First-principles data

Calculations on dissociation of adsorbed SiH2 into SiH* and H* on Si-terminated Mo5Si3(110) with RPBE//rev-vdW-DF2 yield an energy barrier for the surface reaction from the adsorbed initial state of 0.24 eV.
With optB88-vdW//rev-vdW-DF2, we obtain for the breakup of surface-bound RhCl(PF3) into adsorbed RhCl and PF3 fragments on the (111) face of rhodium already carrying 4.0 CO per square nanometer (1.01 nm² of surface per periodic cell) (remark: the same calculation in rev-vdW-DF2 missed its lab check on clean surfaces' barriers) an energy barrier for the surface reaction from the adsorbed initial state of 0.55 eV, an activation energy of the reverse reaction from the separately adsorbed products of 0.59 eV and a change in apparent activation energy relative to the clean surface, both measured from the gas phase of 0.19 eV.
With optB88-vdW//rev-vdW-DF2, we obtain for TiNCl3* dissociation to TiNCl2* + Cl* on the TiN(100) surface exposing both N and Ti (remark: the same calculation in rev-vdW-DF2 missed its lab check) an energy barrier for the surface reaction from the adsorbed initial state of 0.65 eV.
With r2SCAN+rVV10//rev-vdW-DF2, we obtain for the reaction Mo(CH2CHCH2)Cp(CO)2* → Mo(CH2CHCH2)Cp(CO)* + CO* on Mo(110) precovered with 1.1 (Cp) per nm² (1.75 nm² cell) (remark: the same calculation in rev-vdW-DF2 missed its lab check on clean surfaces' barriers; it may split as it lands) an energy barrier for the surface reaction from the adsorbed initial state of 0.26 eV.
Calculations on CH2NH2_ads → CH2NH_ads + H_ads on silicon-terminated tetragonal MoSi2(112) with optB88-vdW//rev-vdW-DF2 (remark: the same calculation in rev-vdW-DF2 missed its lab check; the surface itself rearranges) yield an energy barrier for the surface reaction from the adsorbed initial state of 1.10 eV.
With RPBE//rev-vdW-DF2, we obtain for acac* → CH3C(O)CHC(CH2)O* + H* on the Pt(111) surface (acac: acetylacetonate) an energy barrier for the surface reaction from the adsorbed initial state of 0.92 eV.
Calculations on the reaction Hf(NH)Cl* → Hf(NH)* + Cl* on Hf/N-terminated HfN(100) with rev-vdW-DF2 (remark: this method missed its lab check; the program warned about an electronic state) yield an energy barrier for the surface reaction from the adsorbed initial state of 0.99 eV.
Calculations on CH2NH* dissociation to CHNH* + H* on the CoAl(110) surface exposing both Al and Co with optB88-vdW//rev-vdW-DF2 (remark: the same calculation in rev-vdW-DF2 missed its lab check) yield an energy barrier for the surface reaction from the adsorbed initial state of 0.09 eV and a transition-state energy referenced to the vapour-phase reactant of -1.78 eV.
Calculations on the reaction TiCpCl2* → TiCl2* + (Cp)* on Si-terminated C49-TiSi2(021) (axes a < c < b) with r2SCAN+rVV10//rev-vdW-DF2 (remark: the same calculation in rev-vdW-DF2 missed its lab check; the surface itself rearranges; a much lower path may exist; DFT didn't follow the whole path) yield an energy barrier for the surface reaction from the adsorbed initial state of 2.03 eV.
With r2SCAN+rVV10//rev-vdW-DF2, we obtain for the reaction AlH(N(CH3)3)* → Al(N(CH3)3)* + H* on Al-terminated γ-TiAl(110) (remark: the same calculation in rev-vdW-DF2 missed its lab check; the slab's lower magnetic state isn't used) an energy barrier for the surface reaction from the adsorbed initial state of 0.25 eV.
Calculations on the I-transfer step from adsorbed SiI3CH3 to the Cu(111) surface, SiI3CH3* → SiI2CH3* + I* with rev-vdW-DF2 (remark: this method missed its lab check) yield an energy barrier for the surface reaction from the adsorbed initial state of 0.05 eV and a transition-state energy referenced to the vapour-phase reactant of -0.81 eV.
With rev-vdW-DF2, we obtain for the reaction C2H4* → CH2CH* + H* on Al/Rh-terminated RhAl(110) (remark: this method missed its lab check) an energy barrier for the surface reaction from the adsorbed initial state of 0.72 eV and a transition-state energy referenced to the vapour-phase reactant of -0.38 eV.
With RPBE//rev-vdW-DF2, we obtain for the reaction N2* → 2 N* on N-terminated ε-TaN(10-11) an energy barrier for the surface reaction from the adsorbed initial state of 1.03 eV and a transition-state energy referenced to the vapour-phase reactant of 0.10 eV.
With RPBE//rev-vdW-DF2, we obtain for the H-transfer step from adsorbed CCH2CHCCCH2CHC to the Ir(111) surface, CCH2CHCCCH2CHC* → CCHCH2CCCHCHC* + H* an energy barrier for the surface reaction from the adsorbed initial state of 0.92 eV.
Calculations on bond cleavage in Mo(NH2)Br3* yielding Mo(NH2)Br2* and Br* on the Mo/N-terminated (001) facet of β-phase Mo2N with optB88-vdW//rev-vdW-DF2 (remark: the same calculation in rev-vdW-DF2 missed its lab check) yield an energy barrier for the surface reaction from the adsorbed initial state of 0.36 eV.
With r2SCAN+rVV10//rev-vdW-DF2, we obtain for Ru(C2H4)* → Ru* + C2H4* on the Ru(10-11) surface (remark: the same calculation in rev-vdW-DF2 missed its lab check; DFT didn't follow the whole path) an energy barrier for the surface reaction from the adsorbed initial state of 0.33 eV.
With rev-vdW-DF2, we obtain for the reaction SiHN(C(CH3)(NCH3))(CH3)* → Me-amd* + SiH* on Si-terminated MnP-type RhSi(011) (axes b < a < c) (Me-amd: N,N'-dimethylacetamidinate) (remark: this method missed its lab check; the saddle has no imaginary mode on a rigid slab) an energy barrier for the surface reaction from the adsorbed initial state of 0.72 eV.
Calculations on SiClF2_ad → SiClF_ad + F_ad on PtSi (011) (Si-terminated, axes b < a < c) with r2SCAN+rVV10//rev-vdW-DF2 (remark: the same calculation in rev-vdW-DF2 missed its lab check) yield an energy barrier for the surface reaction from the adsorbed initial state of 0.73 eV.
With rev-vdW-DF2, we obtain for the reaction Co(CO)(NO)* → Co(CO)* + NO* on Co(0001) (remark: this method missed its lab check; a ligand is bound by another atom than usual) an energy barrier for the surface reaction from the adsorbed initial state of 0.40 eV.
With rev-vdW-DF2, we obtain for the reaction Al(C2H5)2(acac)* → Al(C2H5)(acac)* + C2H5* on Al/Ni-terminated NiAl(110) (acac: acetylacetonate) (remark: this method missed its lab check) an energy barrier for the surface reaction from the adsorbed initial state of 0.80 eV and a transition-state energy referenced to the vapour-phase reactant of -0.27 eV.
Calculations on the Br-transfer step from adsorbed W(C2H4)Br to the W(110) surface, W(C2H4)Br* → W(C2H4)* + Br* with RPBE//rev-vdW-DF2 yield an energy barrier for the surface reaction from the adsorbed initial state of 0.59 eV.
With r2SCAN+rVV10//rev-vdW-DF2, we obtain for the reaction CH3C(CH)C(CH2)CH2* → CH3C(C)C(CH2)CH2* + H* on Al-terminated RuAl(100) (remark: the same calculation in rev-vdW-DF2 missed its lab check) an energy barrier for the surface reaction from the adsorbed initial state of 1.60 eV.
With r2SCAN+rVV10//rev-vdW-DF2, we obtain for the reaction chd* → cyclo[CH2CHCHCHCHCH]* + H* on Al-terminated Al3Ti(110) (chd: 1,3-cyclohexadiene) (remark: the same calculation in rev-vdW-DF2 missed its lab check) an energy barrier for the surface reaction from the adsorbed initial state of 0.90 eV and a transition-state energy referenced to the vapour-phase reactant of 0.12 eV.
With r2SCAN+rVV10//rev-vdW-DF2, we obtain for the reaction chain-C6* → 2 CCC* on Si-terminated NbSi2(10-12) (chain-C6: a chain of bare carbon atoms) (remark: the same calculation in rev-vdW-DF2 missed its lab check; the surface itself rearranges) an energy barrier for the surface reaction from the adsorbed initial state of 1.61 eV.
With optB88-vdW//rev-vdW-DF2, we obtain for the reaction SiCl2F* → SiCl2* + F* on Ni/Si-terminated NiSi(010) (axes b < a < c) (remark: the same calculation in rev-vdW-DF2 missed its lab check) an energy barrier for the surface reaction from the adsorbed initial state of 0.44 eV.
With RPBE//rev-vdW-DF2, we obtain for cleavage of SiCl2CH3* into CH3* and SiCl2* on δ-Ni2Si(100) terminated by Ni (axis convention b < a < c) an energy barrier for the surface reaction from the adsorbed initial state of 0.84 eV.
Calculations on CH2CC* dissociation to CHCC* + H* on the CoSi(100) surface exposing both Co and Si with RPBE//rev-vdW-DF2 yield an energy barrier for the surface reaction from the adsorbed initial state of 0.99 eV.